TiN(111), with a full layer of O in the places of the next N, and H on one O in three, carrying the product of O-H* + Ru(EtCp)(NC4H4) → O-Ru(EtCp)* + pyrrole, reaction Ru(EtCp)* + H2 → RuH(EtCp)* + H* (with that H on an atom that held the fragment), 0.93 nm² cell
functional: RPBE//r²SCAN+rVV10
remark: not checked against measurements; the precursor's own reaction is doubtful
activation barrier (from the adsorbed state): 0.67 eV
transition-state energy (relative to the separated reactants): 0.70 eV
reaction energy (from the separated reactants to the adsorbed products): 0.50 eV

bare Cu(111), reaction C4H9S* → C4H8S + H* at a full inhibitor layer of diethyl sulfide (bound by Et2S → C4H9S* + ½ H2; 2.7 per nm²), 1.48 nm² cell
functional: optB88-vdW//r²SCAN+rVV10
remark: r2SCAN+rVV10 missed its lab check on layers' densities and losses
activation barrier: 1.29 eV
reaction energy (to the adsorbed products): 0.49 eV
reaction energy (to the separated products): 1.38 eV
desorption energy of the gaseous product: 0.89 eV

β-Si3N4(0001) with 6.0 OH and 6.0 NH per nm², carrying the product of O-H* + Mo(NtBu)2(NMe2)2 → O-Mo(NtBu)2(NMe2)* + HNMe2, reaction Mo(NtBu)2(NMe2)* + H2 → MoH(NtBu)(NHtBu)(NMe2)*, 1.50 nm² cell
functional: r²SCAN+rVV10
remark: not checked against measurements; a lower path may exist; the precursor's own reaction is doubtful; the slab has a lower form
activation barrier (from the adsorbed state): 1.47 eV
transition-state energy (relative to the separated reactants): 1.41 eV

Si(100)-2×1 fully covered by H–Si–Si–NH2 dimers with the same orientation along the row, reaction Si-H* + Hf(MeCp)2Me(OMe) → Si-Hf(MeCp)2(OMe)* + CH4 (Hf(MeCp)2Me(OMe) = methoxo(methyl)bis(methylcyclopentadienyl)hafnium), 1.18 nm² of surface per supercell
functional: optB88-vdW//r²SCAN+rVV10
remark: r2SCAN+rVV10 missed its lab check on barriers; crowded by its periodic images
activation barrier (from the adsorbed state): 1.62 eV

a-HfO2 with a surface OH coverage of 6.7 per nm², reaction SiMe2(nOct)(NMe2) → SiMe2(nOct)* + NMe2* (SiMe2(nOct)(NMe2) = (dimethylamino)dimethyl(octyl)silane), 2.39 nm² of surface per supercell
functional: r²SCAN+rVV10
remark: this method missed its lab check on barriers; includes a rearrangement of the surface; one patch of a glass that a learned potential made
activation barrier (from the adsorbed state): 1.43 eV

hydroxylated monoclinic ZrO2(-111), with 4.5 bridging OH per nm², carrying the product of Ru(C6H6)(chd) → Ru(C6H6)* + chd, reaction Ru(C6H6)* + H2 → Ru(H2)* + C6H6 (with the co-reactant's H-H bond parted), 1.33 nm² of surface per supercell
functional: r²SCAN+rVV10
remark: not checked against measurements; a lower path may exist
activation barrier (from the adsorbed state): 0.71 eV
transition-state energy (relative to the separated reactants): 0.53 eV

a-SiO2 with a surface OH coverage of 4.1 per nm², reaction AlH3(NMe3) → AlH3* + NMe3 (AlH3(NMe3) = trihydrido(trimethylamine)aluminium), 1.45 nm² of surface per supercell
functional: optB88-vdW//r²SCAN+rVV10
remark: r2SCAN+rVV10 missed its lab check on barriers; one patch of a glass that a learned potential made; the saddle may be that of another motion; the slab has a lower form
activation barrier (from the adsorbed state): 0.86 eV
transition-state energy (relative to the separated reactants): -0.51 eV

pristine Ru(10-10), reaction Hf(NMe2)4 → Hf(NMe2)3* + NMe2* (Hf(NMe2)4 = tetrakis(dimethylamido)hafnium) at a full inhibitor layer of (dimethylamino)trimethylsilane (bound by SiMe3(NMe2) → SiC5H14N* + ½ H2; 2.2 per nm²), 0.92 nm² of surface per supercell
functional: r²SCAN+rVV10
remark: not checked against measurements; an unconfirmed saddle; crowded by its periodic images; its electronic state is in doubt; r2SCAN+rVV10's magnetism here may be an artefact; the inhibitors move aside, over an unknown barrier
activation barrier (from the adsorbed state): 2.24 eV

a-Al2O3 with a surface OH coverage of 7.2 per nm², reaction O-H* + MoO2(acac)2 → O-MoO2(acac)* + Hacac (MoO2(acac)2 = bis(acetylacetonato)dioxomolybdenum) at a full inhibitor layer of acetylacetone (enol) (bound by Hacac + OH* → C5H7O2* + H2O; 3.6 per nm²), 1.11 nm² of surface per supercell
functional: HSE06-D3(BJ)//r²SCAN+rVV10
remark: not checked against measurements; crowded by its periodic images; one patch of a glass that a learned potential made; the slab has a lower form
activation barrier (from the adsorbed state): 2.69 eV

native-oxide model for ruthenium consisting of a disordered RuO2 layer on Ru(0001) with 3.8 OH per square nanometre, reaction O-H* + Ru(EtCp)2 → O-Ru(EtCp)* + EtCpH (Ru(EtCp)2 = bis(ethylcyclopentadienyl)ruthenium) at a full inhibitor layer of butanethiol (bound by BuSH + OH* → C4H9S* + H2O; 3.8 per nm²), less one molecule per cell,, 1.57 nm² of surface per supercell
functional: r²SCAN+rVV10
remark: not checked against measurements; a spectator ligand has slipped on or left its metal; an unconfirmed saddle; one patch of a glass that a learned potential made; the reference layer relaxed to a lower form
activation barrier (from the adsorbed state): 3.74 eV

germanium (100) surface, 2×1 dimer reconstruction, with one hydrogen atom on each dimer atom, reaction B2H6 → B2H5* + H* (with further changes of bonds), 1.28 nm² of surface per supercell
functional: rev-vdW-DF2//r²SCAN+rVV10
remark: r2SCAN+rVV10 missed its lab check on barriers; a lower path may exist
activation barrier (from the adsorbed state): 2.59 eV
transition-state energy (relative to the separated reactants): 2.39 eV

θ-TaN(0001) surface with NH at full coverage in place of the next N layer, reaction N-H* + MoO2Cl2 → N-MoO2Cl* + HCl, 0.89 nm² of surface per supercell
functional: rev-vdW-DF2//r²SCAN+rVV10
remark: r2SCAN+rVV10 missed its lab check on barriers; crowded by its periodic images; its electronic state is in doubt; the adsorbed molecule is an ion
activation barrier (from the adsorbed state): 0.95 eV

pristine Pt(111), reaction C5H4N* + H2 → pyridine + H* at a full inhibitor layer of pyridine (bound by pyridine → C5H4N* + ½ H2; 4.2 per nm²), 1.67 nm² of surface per supercell
functional: r²SCAN+rVV10
remark: this method missed its lab check on layers' densities and losses
activation barrier (from the adsorbed state): 0.37 eV
transition-state energy (relative to the separated reactants): 0.32 eV
largest barrier from a minimum on the path itself: 0.62 eV
reaction energy (from the separated reactants to the adsorbed products): -0.38 eV
reaction energy (from the separated reactants to the separated products): 0.77 eV
reaction energy (from the separated reactants to the separated products, with the surface annealed): 0.66 eV

bare Co(0001), reaction Ru(EtCp)2 → Ru(EtCp)* + EtCp* (Ru(EtCp)2 = bis(ethylcyclopentadienyl)ruthenium) at a full inhibitor layer of bis(dimethylamino)dimethylsilane (bound by SiMe2(NMe2)2 → SiC6H17N2* + ½ H2; 0.7 per nm²), 1.47 nm² cell
functional: optB88-vdW//r²SCAN+rVV10
remark: not checked against measurements; from a constrained structure, not a true saddle; the inhibitors move aside, over an unknown barrier
activation barrier (from the adsorbed state): 0.61 eV

clean CoSi2(111) surface with Si-Co-Si trilayer termination, reaction MoCl5 → MoCl4* + Cl*, 1.10 nm² of surface per supercell
functional: optB88-vdW//r²SCAN+rVV10
remark: r2SCAN+rVV10 missed its lab check on barriers; a lower, reacted state exists
activation barrier (from the adsorbed state): 0.05 eV

Cu2O(100) with 5.6 bridging OH per nm² (a model of copper's native oxide), carrying the product of O-H* + MoF6 → O-MoF5* + HF, reaction MoF5* + H2 → MoHF4* + HF, 1.43 nm² cell
functional: rev-vdW-DF2//r²SCAN+rVV10
remark: not checked against measurements; a lower path may exist; a spin crossing wasn't calculated; the precursor's own reaction is doubtful; the saddle covers only part of the step
activation barrier (from the adsorbed state): 1.28 eV
transition-state energy (relative to the separated reactants): 1.23 eV